Within r²SCAN + T-matrix and Boltzmann transport, the Pt interstitial in β-Si3N4 (isotropic average, with 1e20 neutral defects per cm³) (remark: this method missed its lab check; may not be converged in the phonon mesh; the change in the bonds probably reaches beyond the atoms calculated; this method makes the pure crystal's conductivity far too high) is found to have a lattice thermal conductivity at 300 K with defect scattering from force-constant changes only (defect mass neglected) of 129 W/m·K. BN in the cubic F-43m structure with 1.56% of the B atoms replaced by Si (1.3×10²¹ cm⁻³) (neutral dopants in a periodic supercell, undoped r2SCAN lattice parameters, without SOC) was studied in DFT-r2SCAN (remark: the same calculation in HSE06 missed its lab check), where its Fermi energy E_F above the valence-band maximum (VBM) equals 5.339 eV, its electron optical mass equals 0.420 m_0 and its bare free-carrier plasmon energy equals 2.09 eV. Within DFT-r2SCAN, monoclinic (P21/c) HfO2 with Y on 6.25% of the cation sites and P on 6.25% of the cation sites (stress-free, one quasi-random Hf28Y2P2O64 cell) (remark: not checked against measurements) is found to have a relative energy with respect to the ferroelectric Pca2_1 phase of -60.1 meV per formula unit. Within LAK with a full core hole on r²SCAN geometries, an O atom (neighbours Ga at 1.87 Å (which has 4 O), Ga at 1.89 Å (4 O), Ga at 1.91 Å (3 O); 2.98 Å from the defect) at an O vacancy (charge 0; the missing O was bonded to 1 Ga and 2 Zn; nearest metals Ga at 1.4 Å, Zn at 1.5 Å, Zn at 1.8 Å, Ga at 3.3 Å and Ga at 3.4 Å) in amorphous Ga-Zn oxide (Ga:Zn = 1:1) (1 eV broadening, energy scale calibrated to ZnO's measured peak) (remark: not checked against measurements; a learned potential made the glass) is found to have an oxygen K-shell absorption cross-section σ at the spectrum's only peak of 1.33 Mb. Within DFT-r2SCAN, an O atom (bonded to 2 Ga and 1 Zn; 2.49 Å from the defect) at an O vacancy holding one H (charge -1; as H on metal; the missing O was bonded to 3 Ga; nearest metals Ga at 1.5 Å, Ga at 1.5 Å, Ga at 1.8 Å, Ga at 3.3 Å and Ga at 3.5 Å) in amorphous Ga-Zn oxide (Ga:Zn = 5:1) (remark: such values missed their lab check; a learned potential made the glass; metals trap two of the electrons) is found to have a ¹⁷O quadrupolar coupling constant C_Q of 6.06 MHz and an electric field gradient asymmetry parameter of 0.56. The reaction 1/2 Cl2(g) → Cl(surface) on Cl/Ir(100) with 20.4 Cl atoms nm⁻² adsorbed on the originally clean surface (simulation cell with a 1.18 nm² cross-section parallel to the surface) was studied in rev-vdW-DF2//r²SCAN+rVV10 (remark: r2SCAN+rVV10 missed its lab check; a rebuilt layer, which a real surface needn't reach; r2SCAN+rVV10's magnetism here may be an artefact), where its average reaction energy from zero to this coverage equals -1.06 eV and its mean energy of reaction for raising the coverage from 13.6 per nm² to this value equals -0.43 eV. P (Cmce, no. 64) (black-phosphorus type, lattice parameters a < c < b, tensile strain along [001] with other stresses relaxed) was studied in r²SCAN+rVV10 (remark: this method missed its lab check), where its ideal tensile strength σ_ideal at the first Cauchy stress maximum equals 8.47 GPa and its ideal strength to Young's modulus ratio equals 0.165. Within HSE06-D3(BJ)//r²SCAN+rVV10, the reaction SiH3Cl(g) → SiH2Cl* + H* (dissociative adsorption) at the two atoms of the upper terrace's last dimer (bare Si and bare Si) on otherwise H-terminated Si(001)-(2×1) with rebonded SB steps (cell cross-section 4.73 nm² parallel to the surface) (remark: not checked against measurements) is found to have an E_ads of the unreacted molecule (negative = bound) of -0.43 eV and an energy of reaction, from isolated reactants to product of -2.39 eV. The removal of one surface atom as TiBr4(g) on initially adsorbate-free anatase TiO2(001) with 5.5 × 10¹⁴ O atoms/cm² replaced, 2 Br for each O (simulation cell with a 1.28 nm² cross-section parallel to the surface) was studied in rev-vdW-DF2//r²SCAN+rVV10 (remark: not checked against measurements; a rebuilt layer, which a real surface needn't reach; an upper bound; the starting surface has a lower form), where its minimum removal energy over the sites sampled, any ligands coming from the surface equals 0.39 eV. Within r²SCAN ΔSCF on r²SCAN+rVV10 geometries, a surface Hf atom (bonded to 6 O, and to N of the adsorbate; 0.8 Å below the adsorbate-free surface's top heavy atom) beside the adsorbed product of the step SiH2(NEt2)2 → SiH2(NEt2)* + NEt2* on clean m-HfO2(-111) (areal coverage of 0.76 per square nanometer) (remark: its lab check passed, but had no case like this; its calibration, in a metal, may not carry over; the product may have lower forms; less sure for a transition metal in a compound) is found to have a Hf 4f7/2 binding energy (referenced to the vacuum level of the adsorbate-free surface, calibrated to one measured line) of 21.21 eV. Within PBEsol ΔSCF on HSE06 geometries, an N atom (bonded to 1 Al at 1.89 Å and 3 Ga at 1.95 to 1.96 Å; 3.2 Å from the defect's centre; 1.0 Å into the Al0.25Ga0.75N from the interface at the Ga face (0001) of GaN) at an N vacancy (charge 0; spin moment 1 μB; 1.6 Å into the GaN from the interface at the Ga face (0001) of GaN) in a stack of fully strained Al0.25Ga0.75N epilayer on GaN(0001) (remark: atoms' shifts narrowly missed their lab check; one small model of the interface; the alloy is an ordered stand-in; the mean of any spin-split line; includes this model's interface dipole) is found to have a ΔBE(N 1s) vs. the interior average of defect-free GaN of -0.20 eV. Within HSE06 ΔSCF on r²SCAN geometries, a substitutional Cd dopant in diamond (C) (charge -2, atom: C with 3 C at 1.48 Å and 1 Cd at 1.92 Å, 1.9 Å from the defect) (remark: such values missed their lab check; one k-point can split like atoms by about 0.3 eV) is found to have a ΔBE(C 1s) vs. defect-free bulk of -4.46 eV. gaseous WEtF5 (name: ethylpentafluorotungsten) was studied in binary-encounter-Bethe (BEB) theory on G0W0 levels//ωB97X-D3(BJ) (remark: not checked against measurements), where its maximum total electron ionization cross section σ_max equals 15.4 Å² and its E(σ_max) for electron-impact ionization equals 100 eV. A missing N atom adjacent to Al-site Zn in wurtzite AlN (charge +1, spin 1/2, about Cs symmetry, nucleus: N with 4 Al at 1.85 to 1.91 Å, 1.85 Å from the atom with the most spin, mean of 2 alike) was studied in DFT-HSE06, where its spin-up minus spin-down p occupation in the atom's PAW sphere equals 0.018 electrons. Within DFT-r2SCAN, a solute Hf atom at the [001] symmetric tilt CSL boundary Σ17(410) in fcc Cu (one impurity atom per 0.79 nm²) (remark: only its sign was checked against measurements) is found to have a ΔW_sep per solute atom (Rice-Wang), as-cleaved solute site, negative for embrittlement of 1.38 eV and a W_sep(segregated) − W_sep(clean), as-cleaved solute position of 0.28 J/m². Within DFT-r2SCAN, dissolved Ag in RuTi intermetallic (Pm-3m, no. 221) (chemical-potential range limited by precipitation of the pure elements or by vacancies forming spontaneously, without other compounds as competing phases) (remark: this method missed its lab check; this route is in doubt) is found to have an equilibrium activation energy for diffusion by the Ru vacancy mechanism, relative to its most stable site (Ru-rich limit) of 8.37 eV and an equilibrium E_a for Ru-vacancy-assisted diffusion from the ground-state site, Ti-rich of 5.09 eV. the reaction MoOBr* → MoBr* + O* on Si-terminated Mo3Si(110) precovered with 8.9 O per nm² (1.35 nm² cell) was studied in r²SCAN+rVV10//rev-vdW-DF2 (remark: this method puts whole depositions too far uphill; the surface itself rearranges; the layer rearranges into a lower form than its reference; the layer has a lower arrangement that the search missed), where its reaction energy for separately adsorbed reactants and products equals 0.08 eV. a W vacancy near the interface of amorphous HfO2 on monolayer WS2 (3.1 Å into the monolayer WS2 from interface 2, at a site bonded to 6 S) was studied in HSE06+D3(BJ) (remark: one site in one model; includes a wider rearrangement of the stack; not converged with the cell's size; a broken-symmetry spin state; this method missed its lab check), where its U_eff (q = +3) equals 0.69 eV. Within LAK on r²SCAN geometries, an O atom (neighbours Ga at 1.80 Å (which has 4 O), Ga at 1.98 Å (5 O), In at 2.29 Å (6 O); 2.59 Å from the defect) at an O vacancy holding one H (charge +1; as H on metal; the missing O was bonded to 1 In and 3 Ga; nearest metals Ga at 1.9 Å, Ga at 1.9 Å, Ga at 2.4 Å, In at 2.7 Å and Ga at 3.2 Å) in amorphous indium gallium oxide with an atomic In:Ga ratio of 1:2 (remark: such values missed their lab check; a learned potential made the glass) is found to have a ¹⁷O quadrupolar coupling constant C_Q of -3.75 MHz and an electric field gradient asymmetry parameter of 0.59. Ga-site Zn adjacent to Ga-site Si in wurtzite GaN (charge 0, C1 symmetry, local vibrational mode: the 2nd highest of 8, mainly a stretch of N-Si) was studied in DFT-r2SCAN (remark: may lie within the host's longitudinal optical band), where its harm. freq. equals 769 cm⁻¹, its ω_harm (defect ²⁸Si → ³⁰Si) equals 763 cm⁻¹ and its ν̃_harm (¹⁴N → ¹⁵N at an N 1.79 Å from the defect Si) equals 755 cm⁻¹. the aqueous conversion of [MoO2(C3H2O4)(C3H3O4)(H2O)]⁻ (distorted octahedral, singlet, ligand bound by 3 carboxyl O, protonated at carboxyl O) to [MoO2(C3H3O4)2(OH)]⁻ (octahedral, singlet, ligand bound by 3 carboxyl O, protonated at carboxyl O ×2) (balanced by liquid water; ligand, in any protonation state: malonate) was studied in ωB97M-V/SMD//B3LYP-D4 with no outer waters (remark: not checked against measurements), where its ΔG°(25 °C) equals -1.3 kJ/mol. (001)-oriented polar orthorhombic Hf0.5Zr0.5O2 (space group Pca2_1) between short-circuited titanium-terminated TiN(111) electrodes (8 cation planes thick, ordered alloy, rock-salt TiN strained to fit the film, abrupt single-domain model, polarization counted from cubic fluorite, with 1/2 O added for each outermost cation at its top interface) was studied in LDA on r²SCAN+rVV10 geometries (remark: not checked against measurements; electrons in the film probably pin an interface's barrier), where its difference in average electron barrier height of the two interfaces (polarization up minus down) equals 0.08 eV. the reaction MoH2(Cp)* → MoH(Cp)* + H* on Mo(110) was studied in harmonic transition-state theory on rev-vdW-DF2 (remark: this method missed its lab check on barriers; an adsorbate's ring lies on the surface, and has nearly left its metal), where its log10 of the backward rate constant in site⁻¹ s⁻¹ at 300 °C and unit coverages equals 8.5. Within optB88-vdW//rev-vdW-DF2, the reaction ScCp2Cl* → ScCp2* + Cl* on Al/Sc-terminated Al3Sc(111) precovered with 2.5 (Cp) per nm² (2.03 nm² of surface per periodic cell) (remark: the same calculation in rev-vdW-DF2 missed its lab check on clean surfaces' barriers; the surface itself rearranges) is found to have a transition-state destabilization relative to the clean surface, both energies referenced to the gas (positive = less stable) of 0.80 eV.